First-principles data

Nb<sub>2</sub>Co<sub>3</sub>Zn<sub>2</sub>(0001) surface (space group R-3m), film thickness 6.3 Å by DFT-r2SCAN (remark: doubtful) -> E<sub>surf</sub> 1.3 J/m2
Ra<sub>2</sub>LuMoO<sub>6</sub>(1 1 0) surface (space group Fm-3m), film thickness 8.9 Å by DFT-HSE06 (remark: doubtful: it includes the strain energy of another functional's geometry) -> E<sub>surf</sub> 1.1 J/m2
BaNiAuP (space group P4/nmm), (100) surface, 5.8 Å film by DFT-PBEsol -> E<sub>surf</sub> 0.9 J/m2
Cs<sub>2</sub>Cd<sub>2</sub>OSe<sub>2</sub>(0 1 0) surface (space group C2/m), film thickness 4.3 Å by HISS+SOC (remark: doubtful: it includes the strain energy of another functional's geometry) -> E<sub>surf</sub> 0.3 J/m2
ZrS<sub>2</sub>(1 0 0) surface (space group P2<sub>1</sub>/m), film thickness 19.2 Å by DFT-r2SCAN -> E<sub>surf</sub> 0.2 J/m2
Ru<sub>3</sub>Ir(11-20) surface (space group P-6m2), film thickness 8.1 Å by DFT (LDA) (remark: doubtful: it includes the strain energy of another functional's geometry) -> E<sub>surf</sub> 4.0 J/m2
BaMg<sub>2</sub>AgSi(1 0 0) surface (space group I4mm), film thickness 9.1 Å by DFT-r2SCAN -> E<sub>surf</sub> 0.8 J/m2
Ba<sub>2</sub>ZnBi<sub>2</sub>(1 0 0) surface (space group Cmc2<sub>1</sub>), film thickness 4.9 Å by DFT-HSE06 (remark: doubtful: it includes the strain energy of another functional's geometry) -> E<sub>surf</sub> 0.5 J/m2